crystal & system & functional & remark & binding energy to the surface (negative if bound) [eV] \\
\hline
CoCp2 adsorbed on α-quartz SiO2(0001) with 9.7 geminal silanols per nm² & coverage 0.70 per nm², intact & HSE06-D3//r2SCAN+rVV10 & the same calculation in r2SCAN+rVV10 missed its lab check & -0.47 \\